Simulation summary

| Formula | Case | Theory | Remark | Core-level Hf 4f7/2 binding energy (from the vacuum level of the adsorbate-free surface, calibrated to one measured line) [eV] |
|---|---|---|---|---|
| hydroxylated (-111) face of monoclinic-phase HfO2 bearing 2.3 terminal and 2.3 bridging OH groups per square nanometer | Hf atom (in C6H15HfN2; bonded to 2 N and C, and to 2 O of the surface) of the adsorbed product of the step O-Hf(NEtMe)3* → O-Hf(NEtMe)(NMeCHMe)* + HNEtMe (earlier: Hf(NEtMe)4 binds at O-H and loses NEtMe as HNEtMe), surface concentration Γ = 0.76 nm⁻² | HSE06 ΔSCF on r2SCAN+rVV10 geometries | its lab check passed, but had no case like this; its calibration, in a metal, may not carry over; the product may have lower forms; less sure for a transition metal in a compound | 20.38 |
| hydroxylated α-cristobalite SiO2(101) (single silanols, 4.9 OH/nm²) | Hf atom (in C7H11HfN; bonded to N and 5 C, and to 2 O of the surface) of the adsorbed product of the step O-Hf(C5H5)(NMe2)2* + H → O-Hf(C5H5)(NMe2)* + HNMe2 (earlier: HfCp(NMe2)3 binds at O-H and loses NMe2 as HNMe2), surface concentration Γ = 0.61 nm⁻² | HSE06 ΔSCF on r2SCAN+rVV10 geometries | its lab check passed, but had no case like this; its calibration, in a metal, may not carry over; the product may have lower forms; about the mean of a spin-split line; less sure for a transition metal in a compound | 20.61 |
| Si(100)-(2×1) slab with one NH2 at the same end of every dimer in a row and one H at the opposite end | Hf atom (bonded to 4 Cl, and to 2 N of the surface) of intact adsorbed HfCl4, surface concentration Γ = 0.85 nm⁻² | HSE06 ΔSCF on r2SCAN+rVV10 geometries | its lab check passed, but had no case like this; its calibration, in a metal, may not carry over; less sure, as electrons probably drifted into a level that the hole pulls down; less sure for a transition metal in a compound | 21.21 |
| β-Si3N4(0001) surface with 6.0 NH2 and 6.0 NH groups per nm² | Hf atom (in C3H12HfN3; bonded to 3 N, and to 2 N of the surface) of the adsorbed product of the step N-Hf(NH2)(NEtMe)2* + NH3 → N-Hf(NH2)2(NEtMe)* + HNEtMe (earlier: Hf(NEtMe)4 binds at N-H and loses NEtMe as HNEtMe, then NH3 replaces the grafted group's NEtMe with NH2, releasing HNEtMe), surface concentration Γ = 0.67 nm⁻² | PBEsol ΔSCF on r2SCAN+rVV10 geometries | its lab check passed, but had no case like this; its calibration, in a metal, may not carry over; the product may have lower forms; less sure for a transition metal in a compound | 19.07 |